crystal; symmetry; method; result
SrPd2Al; R-3m; DFT-r2SCAN; "V_zz(Sr) -8.08 ×10²¹ V/m²; Sr-site field-gradient asymmetry parameter 0.00; magnitude of C_Q(Sr) 59.6 MHz; highest Sr NQR frequency 9.93 MHz; V_zz(Pd) 6.69 ×10²¹ V/m²; Pd-site field-gradient asymmetry parameter 0.00"
Cs2PbCl4; I4/mmm; r2SCAN+rVV10; "V_zz(Cs) -3.38 ×10²¹ V/m²; Cs-site field-gradient asymmetry parameter 0.00; magnitude of C_Q(Cs) 0.280 MHz; highest Cs NQR frequency 0.060 MHz; V_zz(Pb) -4.63 ×10²¹ V/m²; Pb-site field-gradient asymmetry parameter 0.00"
FrNaPbF6; P312; DFT-r2SCAN; "V_zz(Fr) -13.3 ×10²¹ V/m²; Fr-site field-gradient asymmetry parameter 0.00; V_zz(Na) 0.38 ×10²¹ V/m²; Na-site field-gradient asymmetry parameter 0.00; magnitude of C_Q(Na) 0.957 MHz; highest Na NQR frequency 0.478 MHz"
Ba4MgSn3O12; Im-3m; DFT-r2SCAN; "V_zz(Ba) -0.87 ×10²¹ V/m²; Ba-site field-gradient asymmetry parameter 0.00; magnitude of C_Q(Ba) 4.94 MHz; highest Ba NQR frequency 2.47 MHz; V_zz(Mg) 0.00 ×10²¹ V/m²; V_zz(Sn) -8.75 ×10²¹ V/m²"
Sr2ZnF6; Cmce; DFT-r2SCAN; "V_zz(Sr) -6.07 ×10²¹ V/m²; Sr-site field-gradient asymmetry parameter 0.19; magnitude of C_Q(Sr) 44.7 MHz; highest Sr NQR frequency 7.44 MHz; V_zz(Zn) -6.49 ×10²¹ V/m²; Zn-site field-gradient asymmetry parameter 0.55"
Ni2MnIn; I4/mmm; DFT-r2SCAN; "V_zz(Ni) -2.45 ×10²¹ V/m²; Ni-site field-gradient asymmetry parameter 0.00; magnitude of C_Q(Ni) 9.61 MHz; highest Ni NQR frequency 4.81 MHz; V_zz(Mn) -0.08 ×10²¹ V/m²; Mn-site field-gradient asymmetry parameter 0.00"
CoTiF6; R-3; r2SCAN+U; "V_zz(Co) 9.03 ×10²¹ V/m²; Co-site field-gradient asymmetry parameter 0.00; magnitude of C_Q(Co) 91.8 MHz; highest Co NQR frequency 19.7 MHz; V_zz(Ti) -0.25 ×10²¹ V/m²; Ti-site field-gradient asymmetry parameter 0.03"
C10H12Br4N2Pb; C2/m; r2SCAN+rVV10; "V_zz(N) 2.03 ×10²¹ V/m²; N-site field-gradient asymmetry parameter 0.24; magnitude of C_Q(N) 1.00 MHz; highest N NQR frequency 0.810 MHz; V_zz(Pb) -2.98 ×10²¹ V/m²; Pb-site field-gradient asymmetry parameter 0.40"
Na3Y3US8; R-3m; DFT-r2SCAN; "V_zz(Na) -0.142 ×10²¹ V/m²; Na-site field-gradient asymmetry parameter 0.33; magnitude of C_Q(Na) 0.358 MHz; highest Na NQR frequency 0.182 MHz; V_zz(Y) 2.21 ×10²¹ V/m²; Y-site field-gradient asymmetry parameter 0.33"
Cs2AgMnSe4; Fddd; r2SCAN+rVV10; "V_zz(Mn) 0.59 ×10²¹ V/m²; Mn-site field-gradient asymmetry parameter 0.23; magnitude of C_Q(Mn) 4.73 MHz; highest Mn NQR frequency 1.40 MHz; V_zz(Se) -17.8 ×10²¹ V/m²; Se-site field-gradient asymmetry parameter 0.84"
cubic KSbO3; -; DFT-r2SCAN; "V_zz(Sb) 5.57 ×10²¹ V/m²; Sb-site field-gradient asymmetry parameter 0.74; magnitude of C_Q(Sb) 73.1 MHz; highest Sb NQR frequency 20.2 MHz"
filled β-Mn-type Mo3Pt2N; -; DFT-r2SCAN; "V_zz(Mo) -4.60 ×10²¹ V/m²; Mo-site field-gradient asymmetry parameter 0.65; magnitude of C_Q(Mo) 2.45 MHz; highest Mo NQR frequency 0.686 MHz; V_zz(N) 0.65 ×10²¹ V/m²; N-site field-gradient asymmetry parameter 0.00"
K2CdO2; Pbcn; DFT-r2SCAN; "V_zz(K) 4.02 ×10²¹ V/m²; K-site field-gradient asymmetry parameter 0.26; magnitude of C_Q(K) 5.87 MHz; highest K NQR frequency 2.97 MHz; V_zz(Cd) -12.5 ×10²¹ V/m²; Cd-site field-gradient asymmetry parameter 0.87"
Sn3B3O7F; Pna21; DFT-r2SCAN; "V_zz(F) 9.40 ×10²¹ V/m²; F-site field-gradient asymmetry parameter 0.32"
Ti3C2Bi; P63/mmc; DFT-r2SCAN; "V_zz(C) 0.52 ×10²¹ V/m²; C-site field-gradient asymmetry parameter 0.00; V_zz(Bi) -57.8 ×10²¹ V/m²; Bi-site field-gradient asymmetry parameter 0.00; magnitude of C_Q(Bi) 590 MHz; highest Bi NQR frequency 98.4 MHz"
U3Co2Ge7; Cmmm; DFT-r2SCAN; "V_zz(Co) -1.37 ×10²¹ V/m²; Co-site field-gradient asymmetry parameter 0.97; magnitude of C_Q(Co) 13.9 MHz; highest Co NQR frequency 2.68 MHz"
La5Si2Bi; I4/mcm; DFT-r2SCAN; "V_zz(Si) 3.58 ×10²¹ V/m²; Si-site field-gradient asymmetry parameter 0.30; V_zz(Bi) 13.3 ×10²¹ V/m²; Bi-site field-gradient asymmetry parameter 0.00; magnitude of C_Q(Bi) 135 MHz; highest Bi NQR frequency 22.5 MHz"
Ba2Pd6GeB; R-3m; DFT-r2SCAN; "V_zz(B) 0.25 ×10²¹ V/m²; B-site field-gradient asymmetry parameter 0.00; magnitude of C_Q(B) 0.243 MHz; highest B NQR frequency 0.121 MHz"
BaCa2Zn2Si2; R-3m; DFT-r2SCAN; "V_zz(Si) -1.43 ×10²¹ V/m²; Si-site field-gradient asymmetry parameter 0.00"
Gd2H2Br3Cl; P3m1; r2SCAN+rVV10; "V_zz(Cl) 0.061 ×10²¹ V/m²; Cl-site field-gradient asymmetry parameter 0.15; magnitude of C_Q(Cl) 0.120 MHz; highest Cl NQR frequency 0.060 MHz"
Sc4CuAg; F-43m; DFT-r2SCAN; "V_zz(Cu) 7.57 ×10²¹ V/m²; Cu-site field-gradient asymmetry parameter 0.00; magnitude of C_Q(Cu) 40.3 MHz; highest Cu NQR frequency 20.1 MHz; V_zz(Ag) 0.43 ×10²¹ V/m²; Ag-site field-gradient asymmetry parameter 0.00"
Tl2Cr2US6; C2/m; DFT-r2SCAN; "V_zz(Tl) -12.1 ×10²¹ V/m²; Tl-site field-gradient asymmetry parameter 0.08; V_zz(Cr) -0.73 ×10²¹ V/m²; Cr-site field-gradient asymmetry parameter 0.13; magnitude of C_Q(Cr) 2.64 MHz; highest Cr NQR frequency 1.32 MHz"
LaNi4Sn; Cmmm; DFT-r2SCAN; "V_zz(La) 5.90 ×10²¹ V/m²; La-site field-gradient asymmetry parameter 0.52; magnitude of C_Q(La) 29.4 MHz; highest La NQR frequency 6.11 MHz; V_zz(Sn) -5.00 ×10²¹ V/m²; Sn-site field-gradient asymmetry parameter 0.86"
VP2O7; C2/c; r2SCAN+U; "V_zz(V) 6.57 ×10²¹ V/m²; V-site field-gradient asymmetry parameter 0.08; magnitude of C_Q(V) 8.26 MHz; highest V NQR frequency 1.77 MHz; V_zz(P) -5.80 ×10²¹ V/m²; P-site field-gradient asymmetry parameter 0.82"
CaTc2O8; P-3m1; r2SCAN+rVV10; "V_zz(Ca) 1.98 ×10²¹ V/m²; Ca-site field-gradient asymmetry parameter 0.00; magnitude of C_Q(Ca) 1.95 MHz; highest Ca NQR frequency 0.418 MHz; V_zz(Tc) 4.26 ×10²¹ V/m²; Tc-site field-gradient asymmetry parameter 0.00"
CdIn4As4Se; R3m; r2SCAN+rVV10; "V_zz(Cd) -7.81 ×10²¹ V/m²; Cd-site field-gradient asymmetry parameter 0.00; V_zz(Se) 9.18 ×10²¹ V/m²; Se-site field-gradient asymmetry parameter 0.00"
Ca4YTe5; I4/mmm; r2SCAN+rVV10; "V_zz(Y) -2.27 ×10²¹ V/m²; Y-site field-gradient asymmetry parameter 0.00"
K3Na3NiF8; R-3m; r2SCAN+U; "V_zz(K) -4.22 ×10²¹ V/m²; K-site field-gradient asymmetry parameter 0.15; magnitude of C_Q(K) 6.16 MHz; highest K NQR frequency 3.09 MHz; V_zz(Na) 0.99 ×10²¹ V/m²; Na-site field-gradient asymmetry parameter 0.22"
Ca2Pb3(AsO4)3Cl; P63/m; DFT-r2SCAN; "V_zz(Ca) -2.24 ×10²¹ V/m²; Ca-site field-gradient asymmetry parameter 0.00; magnitude of C_Q(Ca) 2.21 MHz; highest Ca NQR frequency 0.474 MHz; V_zz(Pb) 14.8 ×10²¹ V/m²; Pb-site field-gradient asymmetry parameter 0.93"
RbGdMnSe3; Cmcm; r2SCAN+rVV10; "V_zz(Rb) 1.19 ×10²¹ V/m²; Rb-site field-gradient asymmetry parameter 0.44; magnitude of C_Q(Rb) 3.84 MHz; highest Rb NQR frequency 1.98 MHz; V_zz(Gd) 7.08 ×10²¹ V/m²; Gd-site field-gradient asymmetry parameter 0.42"
Li3RhNp2Se6; C2/m; DFT-r2SCAN; "V_zz(Rh) -1.51 ×10²¹ V/m²; Rh-site field-gradient asymmetry parameter 0.19"
TiPd4Zn2In; P4/mmm; DFT-r2SCAN; "V_zz(Ti) 1.53 ×10²¹ V/m²; Ti-site field-gradient asymmetry parameter 0.00; magnitude of C_Q(Ti) 9.15 MHz; highest Ti NQR frequency 1.96 MHz; V_zz(Pd) 5.51 ×10²¹ V/m²; Pd-site field-gradient asymmetry parameter 0.03"